First-principles data

Task: estimate the r²SCAN+rVV10 result for Mg-Zr co-doped wurtzite AlN with 8.33% Mg and 8.33% Zr on the cation sites ((0001) thin film, in-plane biaxial strain +2%, one Al40Mg4Zr4N48 quasirandom supercell, homogeneous ferroelectric switching along the path through the planar h-BN-like configuration) (remark: this method missed its lab check; real films switch at far lower fields).
Answer: intrinsic coercive field from the path's steepest slope (forward) 20.6 MV/cm and intrinsic coercive field from the path's steepest slope (backward) 20.4 MV/cm

Q: What does DFT-LDA give for wurtzite GaN with Be on 4.17% of the cation sites and Ti on 4.17% of the cation sites (stress-free, one quasi-random Ga44Be2Ti2N48 cell, uniform polarization reversal through the layered hexagonal structure) (remark: the same calculation in r2SCAN+rVV10 missed its lab check; real films switch at far lower fields)?
A: The intrinsic coercive field from the path's steepest slope (forward) is 36.2 MV/cm and the intrinsic coercive field from the path's steepest slope (backward) is 35.3 MV/cm.

Q: What does r2SCAN meta-GGA give for polar orthorhombic (Pca21) Hf0.75Zr0.25O2 with Sr on 6.25% of the cation sites and compensating vacancies on 3.12% of the O sites (stress-free, one quasi-random Hf23Zr7Sr2O62 cell, uniform polarization reversal through the tetragonal structure) (remark: the same calculation in r2SCAN+rVV10 missed its lab check; the tetragonal structure is distorted; real films switch at far lower fields)?
A: The intrinsic coercive field from the path's steepest slope (forward) is 13.8 MV/cm and the intrinsic coercive field from the path's steepest slope (backward) is 8.2 MV/cm.

Q: What does DFT-LDA give for Mg-Ge co-doped wurtzite GaN with 12.5% Mg and 12.5% Ge on the cation sites (unstressed, one Ga36Mg6Ge6N48 SQS, uniform polarity inversion across the flat-layer hexagonal state) (remark: the same calculation in r2SCAN+rVV10 missed its lab check; real films switch at far lower fields)?
A: The intrinsic coercive field from the path's steepest slope (forward) is 39.2 MV/cm and the intrinsic coercive field from the path's steepest slope (backward) is 39.3 MV/cm.

Task: estimate the DFT (PBEsol) result for polar o-HfO2 with 6.25% of the cations replaced by Gd and 1.56% of the O sites left vacant as compensation (ε = +3% (biaxial), (111) film, Hf30Gd2O63 SQS supercell, uniform P reversal, oxygen moving across the cation planes via a Pbcm structure) (remark: the same calculation in r2SCAN+rVV10 missed its lab check; real films switch at far lower fields).
Answer: intrinsic coercive field from the path's steepest slope (forward) 20.5 MV/cm and intrinsic coercive field from the path's steepest slope (backward) 19.1 MV/cm

Task: estimate the r²SCAN+rVV10 result for polar o-HfO2 with 6.25% of the cations replaced by Mg and 3.12% of the O sites left vacant as compensation (ε = -2% (biaxial), (111) film, Hf30Mg2O62 SQS supercell, uniform P reversal, oxygen moving across the cation planes via a Pbcm structure) (remark: this method missed its lab check; real films switch at far lower fields).
Answer: intrinsic coercive field from the path's steepest slope (forward) 23.4 MV/cm and intrinsic coercive field from the path's steepest slope (backward) 16.8 MV/cm

Q: What does DFT (PBEsol) give for polar o-HfO2 with 12.5% of the cations replaced by Y and 3.12% of the O sites left vacant as compensation (ε = -2% (biaxial), (001) film, Hf28Y4O62 SQS supercell, uniform P reversal, oxygen moving across the cation planes via a Pbcm structure) (remark: the same calculation in r2SCAN+rVV10 missed its lab check; real films switch at far lower fields)?
A: The intrinsic coercive field from the path's steepest slope (forward) is 21.9 MV/cm and the intrinsic coercive field from the path's steepest slope (backward) is 18.0 MV/cm.

Task: estimate the DFT (PBEsol) result for N/F anion-codoped Pca21 ZrO2, N on 3.12% and F on 3.12% of the anion sublattice (unstressed, Zr32O60N2F2 simulation cell, uniform polarization switching through a tetragonal intermediate structure) (remark: the same calculation in r2SCAN+rVV10 missed its lab check; real films switch at far lower fields).
Answer: intrinsic coercive field from the path's steepest slope (forward) 11.1 MV/cm and intrinsic coercive field from the path's steepest slope (backward) 10.5 MV/cm

Task: estimate the DFT (PBEsol) result for polar orthorhombic HfO2 (space group Pca2_1) with 6.25% of the cations replaced by Y and 6.25% by Nb ((001) film with εxx = εyy = -2% in the film plane, one Hf28Y2Nb2O64 SQS supercell, all polar units switched together via the tetragonal phase) (remark: the same calculation in r2SCAN+rVV10 missed its lab check; real films switch at far lower fields).
Answer: intrinsic coercive field from the path's steepest slope (forward) 15.4 MV/cm and intrinsic coercive field from the path's steepest slope (backward) 16.0 MV/cm

Task: estimate the DFT-LDA result for Pca2₁ ZrO2 ((101) thin film, 0% biaxial misfit strain, collective polarization reversal with O²⁻ moving across the cation layers, via space group Pbcm) (remark: the same calculation in r2SCAN+rVV10 missed its lab check; real films switch at far lower fields).
Answer: intrinsic coercive field from the path's steepest slope (forward) 15.0 MV/cm and intrinsic coercive field from the path's steepest slope (backward) 15.0 MV/cm

Q: What does r²SCAN+rVV10 give for polar orthorhombic (Pca21) Hf0.5Zr0.5O2 with La on 6.25% of the cation sites and H on 3.12% of the anion sites (zero stress, single Hf15Zr15La2O62H2 SQS, homogeneous polarization switching via the tetragonal phase) (remark: this method missed its lab check; real films switch at far lower fields)?
A: The intrinsic coercive field from the path's steepest slope (forward) is 13.4 MV/cm and the intrinsic coercive field from the path's steepest slope (backward) is 8.3 MV/cm.

Task: estimate the DFT (PBEsol) result for polar orthorhombic ZrO2 (space group Pca2_1) with 3.12% of the cations replaced by Sc and 3.12% by V (fully relaxed, one Zr30ScVO64 SQS, uniform shift-across (SA) switching path through Pbcm, O passing through the cation planes) (remark: the same calculation in r2SCAN+rVV10 missed its lab check; real films switch at far lower fields).
Answer: intrinsic coercive field from the path's steepest slope (forward) 12.8 MV/cm and intrinsic coercive field from the path's steepest slope (backward) 12.8 MV/cm

Q: What does DFT-LDA give for Ca-Zr co-doped wurtzite GaN with 16.7% Ca and 16.7% Zr on the cation sites ((0001) thin film, in-plane biaxial strain 0%, one Ga32Ca8Zr8N48 quasirandom supercell, homogeneous ferroelectric switching along the path through the planar h-BN-like configuration) (remark: the same calculation in r2SCAN+rVV10 missed its lab check; real films switch at far lower fields)?
A: The intrinsic coercive field from the path's steepest slope (forward) is 24.4 MV/cm and the intrinsic coercive field from the path's steepest slope (backward) is 25.9 MV/cm.

Q: What does DFT (PBEsol) give for Mg-Si co-doped wurtzite AlN with 8.33% Mg and 8.33% Si on the cation sites ((0001) thin film, in-plane biaxial strain -2%, one Al40Mg4Si4N48 quasirandom supercell, homogeneous ferroelectric switching along the path through the planar h-BN-like configuration) (remark: the same calculation in r2SCAN+rVV10 missed its lab check; real films switch at far lower fields)?
A: The intrinsic coercive field from the path's steepest slope (forward) is 43.4 MV/cm and the intrinsic coercive field from the path's steepest slope (backward) is 43.3 MV/cm.

Q: What does DFT (PBEsol) give for polar orthorhombic ZrO2 (space group Pca2_1) with 6.25% of the cations replaced by Sr and 6.25% by W (zero stress, single Zr28Sr2W2O64 SQS, homogeneous polarization switching via the tetragonal phase) (remark: the same calculation in r2SCAN+rVV10 missed its lab check; probably an upper bound; real films switch at far lower fields)?
A: The intrinsic coercive field from the path's steepest slope (forward) is 5.0 MV/cm and the intrinsic coercive field from the path's steepest slope (backward) is 5.9 MV/cm.

Q: What does DFT (PBEsol) give for Zn-Si co-doped wurtzite AlN with 16.7% Zn and 16.7% Si on the cation sites ((0001) thin film, in-plane biaxial strain -3%, one Al32Zn8Si8N48 quasirandom supercell, homogeneous ferroelectric switching along the path through the planar h-BN-like configuration) (remark: the same calculation in r2SCAN+rVV10 missed its lab check; real films switch at far lower fields)?
A: The intrinsic coercive field from the path's steepest slope (forward) is 57.1 MV/cm and the intrinsic coercive field from the path's steepest slope (backward) is 59.0 MV/cm.

Q: What does r2SCAN meta-GGA give for polar orthorhombic HfO2 (space group Pca2_1) with 3.12% of the cations replaced by Ba and 3.12% by W (fully relaxed, one Hf30BaWO64 SQS, uniform shift-across (SA) switching path through Pbcm, O passing through the cation planes) (remark: the same calculation in r2SCAN+rVV10 missed its lab check; real films switch at far lower fields)?
A: The intrinsic coercive field from the path's steepest slope (forward) is 18.1 MV/cm and the intrinsic coercive field from the path's steepest slope (backward) is 20.0 MV/cm.

Task: estimate the r²SCAN+rVV10 result for polar orthorhombic HfO2 (space group Pca2_1) with 12.5% of the cations replaced by Al and 6.25% by W (fully relaxed, one Hf26Al4W2O64 SQS, uniform shift-across (SA) switching path through Pbcm, O passing through the cation planes) (remark: this method missed its lab check; real films switch at far lower fields).
Answer: intrinsic coercive field from the path's steepest slope (forward) 17.4 MV/cm and intrinsic coercive field from the path's steepest slope (backward) 16.6 MV/cm

Q: What does r2SCAN meta-GGA give for polar orthorhombic (Pca21) Hf0.25Zr0.75O2 with Sc on 12.5% of the cation sites and compensating vacancies on 3.12% of the O sites (stress-free, one quasi-random Zr21Hf7Sc4O62 cell, uniform polarization reversal through the tetragonal structure) (remark: the same calculation in r2SCAN+rVV10 missed its lab check; probably an upper bound; real films switch at far lower fields)?
A: The intrinsic coercive field from the path's steepest slope (forward) is 4.9 MV/cm and the intrinsic coercive field from the path's steepest slope (backward) is 4.2 MV/cm.

Q: What does r²SCAN+rVV10 give for Ca-Hf co-doped wurtzite AlN with 8.33% Ca and 8.33% Hf on the cation sites ((0001) thin film, in-plane biaxial strain -1%, one Al40Ca4Hf4N48 quasirandom supercell, homogeneous ferroelectric switching along the path through the planar h-BN-like configuration) (remark: this method missed its lab check; real films switch at far lower fields)?
A: The intrinsic coercive field from the path's steepest slope (forward) is 35.7 MV/cm and the intrinsic coercive field from the path's steepest slope (backward) is 34.3 MV/cm.

Task: estimate the r²SCAN+rVV10 result for polar o-Hf0.5Zr0.5O2 with 6.25% of the cations replaced by Eu and 1.56% of the O sites left vacant as compensation (fully relaxed, one Hf15Zr15Eu2O63 SQS, uniform shift-across (SA) switching path through Pbcm, O passing through the cation planes) (remark: this method missed its lab check; real films switch at far lower fields).
Answer: intrinsic coercive field from the path's steepest slope (forward) 16.8 MV/cm and intrinsic coercive field from the path's steepest slope (backward) 15.8 MV/cm

Q: What does DFT-LDA give for polar orthorhombic (Pca21) ZrO2 with Y on 6.25% of the cation sites and H on 3.12% of the anion sites (zero stress, single Zr30Y2O62H2 SQS, homogeneous polarization switching via the tetragonal phase) (remark: the same calculation in r2SCAN+rVV10 missed its lab check; real films switch at far lower fields)?
A: The intrinsic coercive field from the path's steepest slope (forward) is 7.9 MV/cm and the intrinsic coercive field from the path's steepest slope (backward) is 7.2 MV/cm.

Q: What does r2SCAN meta-GGA give for wurtzite AlN doped with Si (6.25% of cation sites), charge-compensated by cation vacancies (2.08% of cation sites) ((0001) thin film, in-plane biaxial strain 0%, one Al44Si3N48 quasirandom supercell, homogeneous ferroelectric switching along the path through the planar h-BN-like configuration) (remark: the same calculation in r2SCAN+rVV10 missed its lab check; real films switch at far lower fields)?
A: The intrinsic coercive field from the path's steepest slope (forward) is 37.6 MV/cm and the intrinsic coercive field from the path's steepest slope (backward) is 37.6 MV/cm.

Task: estimate the r2SCAN meta-GGA result for polar orthorhombic HfO2 (space group Pca2_1) with 3.12% of the cations replaced by Sr and 3.12% by W (fully relaxed, one Hf30SrWO64 SQS, uniform shift-across (SA) switching path through Pbcm, O passing through the cation planes) (remark: the same calculation in r2SCAN+rVV10 missed its lab check; real films switch at far lower fields).
Answer: intrinsic coercive field from the path's steepest slope (forward) 18.9 MV/cm and intrinsic coercive field from the path's steepest slope (backward) 20.6 MV/cm

Task: estimate the r2SCAN meta-GGA result for polar orthorhombic (Pca21) HfO2 with In on 6.25% of the cation sites and compensating vacancies on 1.56% of the O sites ((111) film at +2% biaxial strain, one quasi-random Hf30In2O63 cell, uniform polarization reversal through the tetragonal structure) (remark: the same calculation in r2SCAN+rVV10 missed its lab check; the tetragonal structure is distorted; real films switch at far lower fields).
Answer: intrinsic coercive field from the path's steepest slope (forward) 13.9 MV/cm and intrinsic coercive field from the path's steepest slope (backward) 14.1 MV/cm

Q: What does DFT (PBEsol) give for Zn-Si co-doped wurtzite GaN with 8.33% Zn and 8.33% Si on the cation sites ((0001) thin film, in-plane biaxial strain -2%, one Ga40Zn4Si4N48 quasirandom supercell, homogeneous ferroelectric switching along the path through the planar h-BN-like configuration) (remark: the same calculation in r2SCAN+rVV10 missed its lab check; real films switch at far lower fields)?
A: The intrinsic coercive field from the path's steepest slope (forward) is 50.4 MV/cm and the intrinsic coercive field from the path's steepest slope (backward) is 51.5 MV/cm.

Task: estimate the r²SCAN+rVV10 result for polar o-ZrO2 with 3.12% of the cations replaced by Zn and 1.56% of the O sites left vacant as compensation ((001) film with εxx = εyy = 0% in the film plane, one Zr31ZnO63 SQS supercell, all polar units switched together via the tetragonal phase) (remark: this method missed its lab check; real films switch at far lower fields).
Answer: intrinsic coercive field from the path's steepest slope (forward) 8.3 MV/cm and intrinsic coercive field from the path's steepest slope (backward) 6.7 MV/cm

Task: estimate the DFT-LDA result for HfO2:Ce (Pca2₁, Ce on 12.5% of cation sites) (ε = +2% (biaxial), (001) film, Hf28Ce4O64 SQS supercell, uniform P reversal, oxygen moving across the cation planes via a Pbcm structure) (remark: the same calculation in r2SCAN+rVV10 missed its lab check; real films switch at far lower fields).
Answer: intrinsic coercive field from the path's steepest slope (forward) 15.5 MV/cm and intrinsic coercive field from the path's steepest slope (backward) 15.5 MV/cm

Q: What does DFT (PBEsol) give for polar orthorhombic (Pca21) ZrO2 with Al on 12.5% of the cation sites and compensating vacancies on 3.12% of the O sites, with the dopants filling adjacent cation planes in turn, normal to the polar phase's b axis (zero stress, Zr28Al4O62 supercell, homogeneous switching via Pbcm with O atoms crossing the cation planes) (remark: the same calculation in r2SCAN+rVV10 missed its lab check; the polar phase is strongly distorted; includes an atom's hop to another site; real films switch at far lower fields)?
A: The intrinsic coercive field from the path's steepest slope (forward) is 16.6 MV/cm and the intrinsic coercive field from the path's steepest slope (backward) is 15.8 MV/cm.

Task: estimate the r2SCAN meta-GGA result for orthorhombic Pca2_1 HfO2:Ca (3.12% of cation sites) with compensating vacancies on 1.56% and additional uncompensated vacancies on 3.12% of the O sites (fully relaxed, one Hf31CaO61 SQS, uniform shift-across (SA) switching path through Pbcm, O passing through the cation planes) (remark: the same calculation in r2SCAN+rVV10 missed its lab check; real films switch at far lower fields).
Answer: intrinsic coercive field from the path's steepest slope (forward) 19.0 MV/cm and intrinsic coercive field from the path's steepest slope (backward) 18.0 MV/cm

Task: estimate the r²SCAN+rVV10 result for polar orthorhombic (Pca21) Hf0.5Zr0.5O2 with Al on 3.12% of the cation sites and H on 1.56% of the anion sites (fully relaxed, one Zr16Hf15AlO63H SQS, uniform shift-across (SA) switching path through Pbcm, O passing through the cation planes) (remark: this method missed its lab check; real films switch at far lower fields).
Answer: intrinsic coercive field from the path's steepest slope (forward) 15.7 MV/cm and intrinsic coercive field from the path's steepest slope (backward) 13.1 MV/cm

Q: What does DFT-LDA give for polar orthorhombic (Pca21) ZrO2 with Y on 3.12% of the cation sites and H on 1.56% of the anion sites (zero stress, single Zr31YO63H SQS, homogeneous polarization switching via the tetragonal phase) (remark: the same calculation in r2SCAN+rVV10 missed its lab check; real films switch at far lower fields)?
A: The intrinsic coercive field from the path's steepest slope (forward) is 9.4 MV/cm and the intrinsic coercive field from the path's steepest slope (backward) is 9.3 MV/cm.